Simulation summary

Within r²SCAN+rVV10, Pd(111) + 7.6 Cl/nm² (adsorbed on the bare surface) (simulation cell with a 0.79 nm² cross-section parallel to the surface) (remark: from a provisional projection; its electronic state is in doubt; r2SCAN+rVV10's magnetism here may be an artefact) is found to have an initial-state average ICOHP of the back bonds to Pd left unbroken, for surface Pd that gains 1 added Cl neighbors of -0.91 eV and an average back-bond ICOHP to Pd after surface modification (unbroken bonds, surface Pd with 1 added Cl) of -0.84 eV.